SnZrS2Se2 (P2/m, no. 10) was studied in PBE+D3(BJ), where its min. optical phonon freq. at Γ (imag. as negative) equals 37.04 cm-1.